- the reaction AlF2I* → AlF2* + I* on Al/Ir-terminated IrAl(110): RPBE//rev-vdW-DF2 (remark: DFT didn't follow the whole path) energy of the transition state relative to the gas-phase reactant -1.67 eV
- BH3(ads) → BH2(ads) + H(ads) on Ru(0001) at a F precoverage of 11.8 nm⁻², lateral cell area: 1.02 nm²: rev-vdW-DF2 (remark: this method missed its lab check on clean surfaces' barriers; the barrier may be too high, as the path starts above the reactants' lowest state; any barrier to entering the layer is left out) energy of the transition state relative to the gas-phase reactant -0.26 eV
- HCOOH(ads) → CHOH(ads) + O(ads) on Mo(110) at a F precoverage of 7.1 nm⁻², lateral cell area: 1.12 nm²: RPBE//rev-vdW-DF2 (remark: the barrier may be too high, as the path starts above the reactants' lowest state; the layer rearranges into a higher form than its reference, and a lower one may exist; any barrier to entering the layer is left out) energy of the transition state relative to the gas-phase reactant 0.22 eV
- bond cleavage in SiH3Cl* giving SiH2Cl* + H* on Si-terminated C54-TiSi2(111) after preadsorption of 17.6 Ti atoms nm⁻², lateral cell area: 1.36 nm²: r2SCAN+rVV10//rev-vdW-DF2 (remark: the same calculation in rev-vdW-DF2 missed its lab check on clean surfaces' barriers; the program warned about an electronic state; the path may rise further; only an estimate, as no saddle converged; a reactant or product has no intact minimum; further bonds break past the saddle) energy of the transition state relative to the gas-phase reactant -0.56 eV
- dissociation of adsorbed Si2Cl6 into adsorbed SiCl2SiCl3 and Cl on O-covered, Si-terminated tetragonal MoSi2(112) (9.7 O nm⁻²), lateral cell area: 1.24 nm²: RPBE//rev-vdW-DF2 (remark: the layer has a lower arrangement that the search missed; the surface itself rearranges; counts from the reactant's rearranged layer; the search may have missed a lower arrangement of the layer; may include a further rebuilding of the surface; the barrier may be too low, as DFT didn't follow the whole path) energy of the transition state relative to the gas-phase reactant 1.53 eV
- reaction Ir(EtCp)(cod)* → Ir(cyclo[CCH2CH2CHCHCH2CH2CH])(EtCp)* + H* on Ir(111) precovered with 7.4 O per nm², 1.61 nm² cell, cod: 1,5-cyclooctadiene: RPBE//rev-vdW-DF2 (remark: any barrier to entering the layer is left out) energy of the transition state relative to the gas-phase reactant 2.07 eV
- elementary step SiCl3N(CH3)2* → SiCl2N(CH3)2* + Cl* at the Co/Si-terminated (110) surface of CoSi2: RPBE//rev-vdW-DF2 energy of the transition state relative to the gas-phase reactant 1.20 eV
- reaction Cu(hfac)2* → Cu(CF3C(O)CC(CF3)O)(hfac)* + H* on Al-terminated θ-CuAl2(001) precovered with 21.9 Cu per nm², 1.83 nm² cell, hfac: hexafluoroacetylacetonate: rev-vdW-DF2 (remark: this method missed its lab check on clean surfaces' barriers; the surface itself rearranges; counts from the reactant's rearranged layer; the layer is metastable) energy of the transition state relative to the gas-phase reactant -1.74 eV